DFT results

OFR2 run on AuBiMg in P3m1, No. 156 finished: DOS within ~0.2 eV of EF = 0.389 states/eV per atom, mean carrier speed at the Fermi energy = 8.433 10⁵ m/s
vdW-DF3-opt1 run on Ag2Cu2InSc2Sn in P-4m2, No. 115 finished: DOS within ~0.2 eV of EF = 0.240 states/eV per atom
DFT-HSE06 run on MoPdTaTi in P4mm, No. 99 finished: DOS within ~0.2 eV of EF = 0.486 states/eV per atom, mean carrier speed at the Fermi energy = 5.063 10⁵ m/s
DFT-r2SCAN run on C3Ge3Si4 in Cm, No. 8, under biaxial strain of +1.5% in the (100) plane finished: DOS within ~0.2 eV of EF = 0.079 states/eV per atom, elastic strain energy = 4.371 meV per atom, average in-plane stress (tensile positive) = 3.169 GPa
r²SCAN+SOC run on FeNiPd2 in P2/m, No. 10, under 4 GPa finished: DOS within ~0.2 eV of EF = 0.732 states/eV per atom, highest spin magnetic moment among all atomic sites = 3.260 μ_B, highest atom-resolved orbital moment mL in absolute value = 0.051 μ_B
DFT-r2SCAN run on CrRb3Te4 in I-43m, No. 217, under biaxial strain of -1% in the (001) plane finished: DOS within ~0.2 eV of EF = 0.636 states/eV per atom, spin polarization near the Fermi level = 98.19 %, highest spin magnetic moment among all atomic sites = 2.392 μ_B, elastic strain energy = 0.647 meV per atom, average in-plane stress (tensile positive) = -0.267 GPa
DFT (LDA) run on Cl6Hf2Rb in P-31m, No. 162 finished: DOS within ~0.2 eV of EF = 0.819 states/eV per atom
DFT-HSE06 run on Cu3Mo4 in Fmmm, No. 69, +3.6% axial strain in the [001] direction finished: DOS within ~0.2 eV of EF = 0.588 states/eV per atom
DFT (LDA) run on Ca2S3Y in P-3m1, No. 164 finished: DOS within ~0.2 eV of EF = 0.228 states/eV per atom, G_Hill = 53.19 GPa, modulus of elasticity (Hill average) = 130.6 GPa, elastic stiffness c11 = 147.8 GPa, elastic stiffness c12 = 38.53 GPa, elastic stiffness c13 = 53.43 GPa
AM05 run on Hf2N4Sc3 in R-3m, No. 166 finished: DOS within ~0.2 eV of EF = 0.327 states/eV per atom
PBEsol+SOC run on GaMn2NRu in P4/mmm, No. 123 finished: DOS within ~0.2 eV of EF = 0.859 states/eV per atom, highest spin magnetic moment among all atomic sites = 2.328 μ_B, highest atom-resolved orbital moment mL in absolute value = 0.055 μ_B
TM run on AlIn2N2P in P3m1, No. 156, [11-20]–[1-100] shear strain: +3.38% finished: DOS within ~0.2 eV of EF = 0.108 states/eV per atom
MS-PBEl run on CMgSn3 in Pm-3m, No. 221 finished: DOS within ~0.2 eV of EF = 0.593 states/eV per atom
LDA (VWN) run on Co3GeHf3Si2 in P-6, No. 174 finished: DOS within ~0.2 eV of EF = 0.680 states/eV per atom
DFT-r2SCAN run on AlNTa in P4/nmm, No. 129 finished: DOS within ~0.2 eV of EF = 0.358 states/eV per atom
rSCAN run on Ni2PdSi2 in I4/mmm, No. 139, under 6 GPa finished: DOS within ~0.2 eV of EF = 0.548 states/eV per atom
DFT-r2SCAN run on Ga5La3Pd in P-62m, No. 189 finished: DOS within ~0.2 eV of EF = 0.503 states/eV per atom
DFT-PBEsol run on In2Pd3Sn3 in R-3m, No. 166, under 5 GPa finished: DOS within ~0.2 eV of EF = 0.362 states/eV per atom
DFT-PBEsol run on Ge2NiPd in P2_1/m, No. 11 finished: DOS within ~0.2 eV of EF = 0.332 states/eV per atom
DFT (LDA) run on Se2V in R3m, No. 160, under 0.5 GPa finished: DOS within ~0.2 eV of EF = 0.809 states/eV per atom, mean carrier speed at the Fermi energy = 1.953 10⁵ m/s, spin polarization near the Fermi level = -19.78 %, highest spin magnetic moment among all atomic sites = 0.507 μ_B
WC run on Al4Co3Ni in P4/mmm, No. 123 finished: DOS within ~0.2 eV of EF = 0.586 states/eV per atom
DFT-HSE06 run on LaPtSiSn2 in I4mm, No. 107 finished: DOS within ~0.2 eV of EF = 0.210 states/eV per atom
N12 run on Fe5Ti4Zr in P4/mmm, No. 123, under 6 GPa finished: DOS within ~0.2 eV of EF = 0.420 states/eV per atom
DFT-PBEsol run on AlInPSb in P2_1/m, No. 11, under biaxial strain of +1% in the (001) plane finished: DOS within ~0.2 eV of EF = 0.303 states/eV per atom, elastic strain energy = 1.701 meV per atom, average in-plane stress (tensile positive) = 1.080 GPa